First-principles data

RPBE ΔSCF on r2SCAN+rVV10 geometries gives an F atom (in FN; bonded to N) of reacted NF3 (split into FN (on Pt) and 2 × F (on Pt)) on bare Pt(111) (coverage 0.94 per nm²) (remark: not checked against measurements; other products may be lower) a core-level F 1s binding-energy shift (relative to F bonded to N in gaseous NF3, after adding the adsorbate-free surface's work function) of -4.20 eV.

HSE06 ΔSCF on r2SCAN+rVV10 geometries predicts that an F atom (in a molecule with no bond to the surface; bonded to C; one of 6 alike) of intact adsorbed hexafluoroacetylacetone (enol) on α-cristobalite SiO₂(101) slab with single (Q3) silanols at a coverage of 4.9 nm⁻² (areal coverage of 0.61 per square nanometer) (remark: not checked against measurements) has a core-level F 1s binding-energy shift (relative to F bonded to C in gaseous Hhfac, a mean over 6 such atoms) of 0.02 eV.

HSE06 ΔSCF on r2SCAN+rVV10 geometries gives an F atom (bonded to Si of the surface) of reacted SiF4 (split into F3Si (on N and Si) and F (on Si)) on clean (0001) surface of β-Si₃N₄ (areal coverage of 0.67 per square nanometer) (remark: not checked against measurements; the surface is metastable, as it has a lower form; other products may be lower) a core-level F 1s binding-energy shift (relative to F bonded to Si in gaseous SiF4) of -2.81 eV.

PBEsol ΔSCF on r2SCAN+rVV10 geometries predicts that an F atom (in ClF2; bonded to Cl) of reacted ClF3 (split into ClF2 (on O and Zn) and F (on Zn)) on pristine (10-10)-oriented slab of wurtzite-phase ZnO (areal coverage of 0.75 per square nanometer) (remark: not checked against measurements; other products may be lower; less sure, as electrons probably drifted into a level that the hole pulls down) has a core-level F 1s binding-energy shift (relative to F bonded to Cl in gaseous ClF3, a mean over 3 such atoms) of -2.99 eV.

r2SCAN ΔSCF on r2SCAN+rVV10 geometries predicts that an F atom (bonded to 3 Ta of the surface; one of 2 alike) of reacted MoF6 (split into F4Mo (on Ta) and 2 × F (on Ta)) on pristine tantalum (110) substrate (areal coverage of 0.81 per square nanometer) (remark: not checked against measurements; other products may be lower) has a core-level F 1s binding-energy shift (relative to F bonded to Mo in gaseous MoF6, after adding the adsorbate-free surface's work function) of -2.97 eV, an initial-state part of the F 1s shift (relative to F bonded to Mo in gaseous MoF6, after adding the adsorbate-free surface's work function) of -0.25 eV and a final-state (screening) part of the F 1s shift (relative to F bonded to Mo in gaseous MoF6, after adding the adsorbate-free surface's work function) of -2.72 eV.

RPBE ΔSCF on r2SCAN+rVV10 geometries predicts that an F atom (bonded to C; one of 6 alike) of intact adsorbed hexafluoroacetylacetone (enol) on pristine rhodium (111) substrate (areal coverage of 1.01 per square nanometer) (remark: not checked against measurements) has a core-level F 1s binding-energy shift (relative to F bonded to C in gaseous Hhfac, a mean over 6 such atoms, after adding the adsorbate-free surface's work function) of -2.38 eV.

all-electron r2SCAN ΔSCF on r2SCAN+rVV10 geometries gives an F atom (bonded to I; F-I 1.83 Å) of gaseous iodine pentafluoride (IF5) (isolated molecule) a core-level F 1s binding-energy shift (relative to F bonded to H in gaseous HF) of -0.43 eV.

HSE06 ΔSCF on r2SCAN+rVV10 geometries gives an F atom (bonded to Si of the surface; F-surface Si 1.65 Å) of reacted SF6 (split into F4S (with no bond to the surface) and 2 × F (on Si)) on Si₀.₅Ge₀.₅(100) surface with OH bound to the Si atom and H to the Ge atom of each dimer, on alternating sides of the row (areal coverage of 0.82 per square nanometer) (remark: not checked against measurements; one random arrangement of the alloy; other products may be lower) a core-level F 1s binding-energy shift (relative to F bonded to S in gaseous SF6) of -4.79 eV.

r2SCAN ΔSCF gives a defect pair of a F dopant on an O site and an Al dopant on a Ti site in rutile (titania) (charge 0, atom: F with 1 Al at 1.91 Å, 2 Ti at 2.16 to 2.18 Å and 1 O at 2.47 Å, part of the defect) (remark: such values missed their lab check, which had only other elements) a core-level F 1s binding-energy shift (relative to F on O's site at charge +1) of 0.25 eV, an initial-state part of the F 1s shift (relative to F on O's site at charge +1) of 0.01 eV and a final-state (screening) part of the F 1s shift (relative to F on O's site at charge +1) of 0.24 eV.

r2SCAN ΔSCF gives a defect pair of a F interstitial defect and a La dopant on a Zr site in m-zirconium dioxide (charge -2, atom: F with 3 Zr at 2.25 to 2.81 Å, 8 O at 2.38 to 2.87 Å and 1 La at 2.48 Å, part of the defect) (remark: such values missed their lab check, which had only other elements) a core-level F 1s binding-energy shift (relative to F on O's site at charge +1) of -1.87 eV, an initial-state part of the F 1s shift (relative to F on O's site at charge +1) of -1.71 eV and a final-state (screening) part of the F 1s shift (relative to F on O's site at charge +1) of -0.16 eV.

HSE06 ΔSCF on r2SCAN geometries gives a defect pair of a Lu dopant on a Hf site and a F dopant on an O site in m-hafnia (charge 0, on the O site with 3 Hf at 2.04 to 2.14 Å, atom: F with 2 Hf at 2.11 to 2.25 Å, 1 Lu at 2.22 Å and 3 O at 2.50 to 2.74 Å, part of the defect) (remark: such values missed their lab check, which had only other elements) a core-level F 1s binding-energy shift (relative to F on O's site at charge +1) of -0.35 eV.

PBEsol ΔSCF on r2SCAN+rVV10 geometries gives an F atom (in F4S, which has no bond to the surface; bonded to S; one of 2 alike) of reacted SF6 (split into F4S (with no bond to the surface) and 2 × F (on Si)) on Si(100)-(2×1), with one NH2 and one H on each dimer, and every NH2 on the same side of the row (coverage 0.85 per nm²) (remark: not checked against measurements; other products may be lower; less sure, as electrons probably drifted into a level that the hole pulls down) a core-level F 1s binding-energy shift (relative to F bonded to S in gaseous SF6) of -2.57 eV.

r2SCAN ΔSCF on r2SCAN+rVV10 geometries predicts that an F atom (bonded to Ge of the surface; F-surface Ge 1.79 Å) of reacted XeF2 (split into Xe (with no bond to the surface) and 2 × F (on Ge)) on dimerized Ge(100) (2×1) with a monolayer of H, one on each dimer atom (areal coverage of 0.78 per square nanometer) (remark: not checked against measurements; other products may be lower) has a core-level F 1s binding-energy shift (relative to F bonded to Xe in gaseous XeF2) of -2.17 eV, an initial-state part of the F 1s shift (relative to F bonded to Xe in gaseous XeF2) of -0.37 eV and a final-state (screening) part of the F 1s shift (relative to F bonded to Xe in gaseous XeF2) of -1.80 eV.

PBEsol ΔSCF on r2SCAN+rVV10 geometries predicts that an F atom (in F5Mo; bonded to Mo, and to In of the surface; F-Mo 1.95 Å, F-surface In 2.23 Å) of reacted MoF6 (split into F5MoO (with O from the slab, on In) and F (on In)) on fluorinated bixbyite In₂O₃(111) surface (3.4 bridging F/nm²) (areal coverage of 0.56 per square nanometer) (remark: not checked against measurements; other products may be lower) has a core-level F 1s binding-energy shift (relative to F bonded to Mo in gaseous MoF6) of -1.91 eV.

r2SCAN ΔSCF on r2SCAN+rVV10 geometries predicts that an F atom (bonded to C, and to Ti of the surface) of intact adsorbed CH3F on clean TiN(100) (areal coverage of 0.86 per square nanometer) (remark: not checked against measurements) has a core-level F 1s binding-energy shift (relative to F bonded to C in gaseous CH3F, after adding the adsorbate-free surface's work function) of -2.08 eV, an initial-state part of the F 1s shift (relative to F bonded to C in gaseous CH3F, after adding the adsorbate-free surface's work function) of 1.27 eV and a final-state (screening) part of the F 1s shift (relative to F bonded to C in gaseous CH3F, after adding the adsorbate-free surface's work function) of -3.35 eV.

r2SCAN ΔSCF on r2SCAN+rVV10 geometries gives an F atom (bonded to Ga of the surface; F-surface Ga 1.74 Å) of reacted NF3 (split into N2 (with N from the slab, on Ga) and 3 × F (on Ga)) on clean GaN(10-10) (areal coverage of 1.01 per square nanometer) (remark: not checked against measurements; other products may be lower) a core-level F 1s binding-energy shift (relative to F bonded to N in gaseous NF3) of -5.75 eV, an initial-state part of the F 1s shift (relative to F bonded to N in gaseous NF3) of -3.89 eV and a final-state (screening) part of the F 1s shift (relative to F bonded to N in gaseous NF3) of -1.86 eV.